BaSrPtBr in P21/m / GGA-PBEsol / bulk modulus 33 GPa
WTi2VC4 in Pmm2, on the lattice of WMo2VC4 / LAK / calculated band gap 0.00 eV
V2Ni2PtPd in Pmm2, #25 / PBEsol+DMFT / largest lasting moment of a d shell in the paramagnet 0.377 μB / largest instantaneous moment of a d shell 1.968 μB / mass enhancement of the quasiparticles 1.426
Cr2Zn in I4/mmm, #139 / optB86b-vdW (remark: not the ground state; doubtful) / volume 12.3 Å³/atom